Formula & Space group & Method & Remark & Result \\
\hline
monoclinic GaAl$_3$N$_4$ & Pm & DFT-PBE & - & atomic volume 10.9 Å³/atom \\
β-tin monoselenide & Cmcm & MACE-MPA-0 (machine-learned potential) & doubtful: it includes the strain energy of another functional's geometry & total energy with respect to the Pnma structure 10.86 meV/atom \\
Al7N2P3As2 & Imm2 & GFN1-xTB (tight binding) & - & bulk modulus B 73 GPa \\
monoclinic In$_4$Te$_2$SeS & Cm & DFT-r2SCAN & - & calculated band gap E$_g$ 0.63 eV \\